First-principles data

crystal  method  remark  energy relative to the P31c structure [meV/atom]
beta-silicon nitride  PBE+D4  doubtful: it includes the strain energy of another functional's geometry  -3.99